otherwise passivated Si(001)-(2×1):H surface, reaction Ga(CH3)2* + H* → GaCH3* + CH4(g) (elimination from an adsorbed fragment; the group's CH3 leaves with the other site's H) at neighbouring atoms of two dimers in one row (Ge-Ga(CH3)2 and Ge-H), calculated in a cell of 2.36 square nanometers by HSE06-D3(BJ)//r²SCAN+rVV10 with a ωB97M-V cluster correction (remark: not checked against measurements) => ΔE_rxn (to separated products) 0.33 eV, energy change to the adsorbed products, before desorption 0.17 eV, desorption energy of the gas-phase product 0.16 eV
bare Al(111), band of the skeletal bend at C bonded to Al and O (mixed with the skeletal bend at Al bonded to 9 Al and C; one mode per cell) at the reacting site after the step Ru(dmbd)(CO)3 → Ru(dmbd)(CO)2* + CO* (dmbd = 2,3-dimethylbutadiene), 1.1 nm² cell by r²SCAN+rVV10 (remark: the product may have lower forms) => share of the assigned vibration in the band 66 %
V_O filled by one H in amorphous In-Sn-O, In:Sn = 1:1, per-site values, averaged by DD-PBE0 (remark: a learned potential made the glass; not checked against measurements; leaves out levels buried in the valence band, so may be too shallow; some of its traps are shallow in r2SCAN, and may ionise in a larger cell) => Ed − EC (filled KS defect level), q = -1 -1.21 eV
protolytic elimination of CH4 from BF(CH3)2 + HF to form BF2CH3 in the gas phase by ωB97X-D3(BJ) => ΔS of reaction at 1 bar and 298 K 4.0 J/(mol K), zero-point energy correction to the reaction enthalpy 5.2 kJ/mol
the gas-phase dissociative ionization e⁻ + Mo(CO)4(py) → Mo(CO)3(py) + CO⁺ + 2 e⁻, py: pyridine by ωB97M-V//ωB97X-D3(BJ) (remark: not checked against measurements) => thermochemical onset at 0 K 15.66 eV
the reactant complex of the gas-phase ligand exchange TaHBr4 + AlH3 → TaH2Br3 + AlH2Br, singlet by PBE0-D3(BJ)//ωB97X-D3(BJ) (remark: not checked against measurements) => enthalpy minus the summed enthalpies of the isolated reactants, all at 298 K -129.3 kJ/mol
a single Co adatom on two layers of pseudomorphic Ru on Cu(111) by transition-state theory on RPBE with PBEsol's prefactor (remark: not checked against measurements; the adatom is partly embedded, or the surface buckles under it; probably depends on the cell's size; the added element's arrangement is assumed) => hop frequency per pathway in the easiest direction at 25 °C 0.0097 s⁻¹, hop frequency per pathway in the easiest direction at 100 °C 8.0 s⁻¹, hop frequency per pathway in the easiest direction at 250 °C 17000 s⁻¹, hop frequency per pathway in the easiest direction at 400 °C 1.2e+06 s⁻¹
amorphous oxide of In and Zn in the atomic ratio 5:1, O atom (neighbours In at 2.15 Å (which has 5 O), In at 2.19 Å (5 O), In at 2.23 Å (5 O), In at 2.62 Å (5 O); 1.94 Å from the defect) at an O vacancy (charge 0; the missing O was bonded to 4 In; nearest metals In at 2.0 Å, In at 2.1 Å, In at 2.3 Å, In at 2.4 Å and In at 3.5 Å) by r²SCAN with half a core hole (remark: such values missed their lab check; a learned potential made the glass; it may ionize in a larger cell) => chemical shift of the O K absorption edge onset vs. the same atom with the defect absent -0.29 eV, O K-edge XANES centroid shift (same atom, with defect minus without) -0.71 eV
a-In–Ga–Zn–O with cation ratio In:Ga:Zn = 1:3:6, Zn atom (bonded to 4 O at 1.90 to 2.08 Å), defect-free quenched configuration #5 by r²SCAN with semicore states (remark: such values missed their lab check; a learned potential made the glass) => ⁶⁷Zn C_Q -23.3 MHz
SiO2(101) surface (α-cristobalite) bearing 4.9 OH/nm² as single silanols, reaction O-WF5* + AlMe3 → O-WMeF4* + AlMe2F (ligand swap with a co-reactant; following O-H* + WF6 → O-WF5* + HF; the grafted W is bonded to one O of the surface), cell cross-section 1.63 nm² parallel to the surface by transition-state theory on HSE06-D3(BJ)//r²SCAN+rVV10 (remark: not checked against measurements; a higher saddle may lie on the way; a lower path may exist) => log10(k/s⁻¹) from the adsorbed state at 400 °C 4.2
amorphous InGaZnO4 with a surface OH density of 6.9 nm⁻², C atom (bonded to 3 H and In; C-In 2.20 Å) of intact adsorbed (3-dimethylaminopropyl)dimethylindium, surface coverage 0.86 nm⁻² by HSE06 ΔSCF on r²SCAN+rVV10 geometries (remark: not checked against measurements; one small patch, and a learned potential made the glass; the surface is metastable, as it has a lower form; partly dissociated, with a bond stretched by over 18%; a bond of the surface opens) => core-level C 1s binding-energy shift (relative to C bonded to 3 H and In in gaseous InMe2(dmp)) -0.37 eV
hafnium dioxide [#137], Hf-site Co (Co_Hf) by r²SCAN with HSE06 band edges (remark: less sure for a partly filled d or f shell; the host's gap may be too narrow; this method missed its lab check) => charge-state transition level (4-/2-) referenced to the VBM 5.11 eV, charge-state transition level (4-/2-) under the CBM 1.25 eV
initially bare TiN(100), after adding 8.4 Cl per nm², one impact of a neutral 50 eV Ar atom, normal incidence, aimed 0.1 Å from the highest atom (Cl), path passing 0.10 Å from Cl 2.2 Å above the top and 0.10 Å from Ti at the top, slab at 0 K by PBEsol on r²SCAN geometries (remark: not checked against measurements; an atom too slow to escape was removed all the same; one trajectory, not a mean) => energy of the relaxed post-impact slab and all outgoing species at rest, relative to the initial slab plus the isolated projectile 2.96 eV
5-atom platinum cluster adsorbed on θ-TaN(0001) whose next N sites are all filled by NH, lowest-energy structure found, unreacted with the surface by r²SCAN+rVV10 (remark: this method missed its lab check; a larger cell may hold a lower, longer shape; rests on an intact structure that is metastable against reacting with the surface; the program warned about an electronic state; the slab's magnetism may be an artefact; an idealized termination) => per-atom dissociation energy of the supported cluster into isolated adatoms 1.80 eV, detachment energy of one atom to an isolated adatom 2.72 eV, energy per metal atom referenced to the bulk phase of the metal 2.31 eV, average binding energy per atom of the supported cluster, free-atom reference (positive = bound) 3.80 eV, dissociation energy into adsorbed 3-atom and 2-atom clusters 2.98 eV
In2O3(111) (bixbyite, hydroxylated, bridging OH: 3.4 nm⁻²), Cl atom (bonded to In of the surface) of reacted HfCl4 (split into Cl3Hf (on In and O) and Cl (on In)), surface coverage 0.56 nm⁻² by r²SCAN ΔSCF on r²SCAN+rVV10 geometries (remark: its lab check passed, but had no case like this; other products may be lower) => binding energy Eb of the chlorine 2p3/2 level with respect to the vacuum level of the surface without adsorbates (calibrated to one measured line) 202.05 eV
a single H adatom on W(211) by transition-state theory on r²SCAN+rVV10 with PBEsol's prefactor (remark: this method missed its lab check on barriers; the slab's magnetism may be an artefact) => per-path rate constant for hopping in the direction with the second-lowest barrier at 25 °C 0.12 s⁻¹, per-path rate constant for hopping in the direction with the second-lowest barrier at 100 °C 78 s⁻¹, per-path rate constant for hopping in the direction with the second-lowest barrier at 250 °C 130000 s⁻¹, per-path rate constant for hopping in the direction with the second-lowest barrier at 400 °C 8.1e+06 s⁻¹